Simulation summary

C$_{12}$H$_{8}$BrFO (space group No. 9) | r²SCAN+rVV10 | B$_{0}$: 12 GPa
Y3CuSiSe7 (space group P63) | DFT (r2SCAN) | B$_{0}$: 60 GPa
Cs$_{2}$RbCoH$_{6}$ (space group No. 225) | DFT (r2SCAN) | B$_{0}$: 24 GPa
Ca2RhIn6 (space group P-3m1) | DFT (r2SCAN) | B$_{0}$: 57 GPa